Mn3 Se8 V1 [P-3m1, No. 164]; HSE06 (remark: doubtful: it includes the strain energy of another functional's geometry); energy of mixing from MnSe2 and VSe2 in the P-3m1 structure 0.724 meV/atom